PBEsol on HSE06 geometries predicts that Hf on Al's site next to Mg on Al's site in θ-Al2O3 (C2/m) (charge -1, spin 1/2, on the Al site with 6 O at a mean 1.93 Å and the Al site with 6 O at a mean 1.93 Å, about C1 symmetry) has a total net spin on aluminum atoms of 0.26 electrons, a total net spin on hafnium atoms of 0.35 electrons, a total net spin on magnesium atoms of 0.00 electrons and a total net spin on oxygen atoms of 0.39 electrons.

r2SCAN on HSE06 geometries predicts that Al-site Cd in wurtzite aluminium nitride (P6_3mc, hexagonal) (S = 1/2 center, net charge 0, symmetry ~C3v) has a total net spin on aluminum atoms of 0.00 electrons, a total net spin on cadmium atoms of 0.06 electrons and a total net spin on nitrogen atoms of 0.94 electrons.